First-principles data

GeAsSe, atomically thin sheet, uniaxial strain εyy = -1%, y in-plane and ⊥ shortest lattice vector | DFT-PBEsol | electron affinity: 3.94 eV
W2ZrS3Se3, sheet | DFT-PBE (remark: doubtful) | electron affinity: 5.27 eV
ScAsSe2Te, atomically thin sheet, at the lattice parameters of ScSbSe2Te | r²SCAN+D3(BJ) (remark: doubtful) | electron affinity: 4.64 eV
In2Sb2S3Te2Se, atomically thin sheet, at the lattice parameters of Bi2Sb2S3Te2Se | AM05 (remark: doubtful) | electron affinity: 4.07 eV
Ge2SeTe, atomically thin sheet | HSE06@PBE | electron affinity: 3.36 eV
InBiSTe2, atomically thin sheet | rSCAN (remark: doubtful) | electron affinity: 4.99 eV
HfSnS4, atomically thin sheet, at the lattice parameters of TiSnS4 | DFT-PBE | electron affinity: 6.20 eV
Sb2SeTe2, atomically thin sheet | BLYP | electron affinity: 3.95 eV